Calculated properties

Calculations on the reaction CuCl* → Cu* + Cl* on Al-terminated θ-CuAl2(001) precovered with 15.7 Al per nm² (surface cell area 1.46 nm²) with rev-vdW-DF2 (remark: this method missed its lab check on clean surfaces' barriers; the surface itself rearranges; an adsorbed state may be short-lived) yield a reverse activation barrier from the separately adsorbed products of 0.47 eV.